Computed values

| crystal | symmetry | system | method | bulk modulus B$_0$ [GPa] |
|---|---|---|---|---|
| KAlSe$_2$ | I4/mcm, No. 140 | - | DFT-r2SCAN | 28 |
| LiSr2AgP2 | P-6m2 | on the lattice of LiBa2AgP2 | SOGGA11 | 29 |
| CeRu₂Sb₂ | I4/mmm | - | PET-OMat-S (machine-learned potential) | 100 |
| Fe$_3$Pt$_2$Ni$_3$ | R3m, No. 160 | - | EAM (force field) | 157 |
| Ti$_3$Ga$_3$Al$_2$ | Pmmm, No. 47 | - | DFT-PBEsol | 118 |
| TiGa$_{12}$ | Im$\bar{3}$, No. 204 | - | PET-OMat-S (machine-learned potential) | 56 |
| SbI3 | P-31m | on the lattice of RuI3 | rVV10 | 60 |
| Lu3NbO7 | Pnma | - | DFT-HSE06 | 145 |
| Ti$_4$Ru | R$\bar{3}$m, No. 166 | - | SevenNet-0 (machine-learned potential) | 145 |
| HfTi$_2$CrC$_4$ | C2/m, No. 12 | - | MACE-MPA-0 (machine-learned potential) | 255 |
| InAlS2 | Cm | - | PET-OMAD-S (machine-learned potential) | 24 |
| CsNbS$_2$ | P$\bar{6}$m2, No. 187 | - | DFT-r2SCAN | 73 |
| Ba$_4$Ga$_3$Pb | Pmm2, No. 25 | - | MACE-MPA-0 (machine-learned potential) | 22 |
| CaSbO3 | C2/m | on the lattice of SrSbO3 | DFT-r2SCAN | 111 |
| Ti$_3$TaNb$_2$GeSi$_2$ | Imm2, No. 44 | - | PET-OMAD-S (machine-learned potential) | 164 |
| LaOs$_2$In$_2$B | P4/mmm, No. 123 | - | PET-OMat-S (machine-learned potential) | 132 |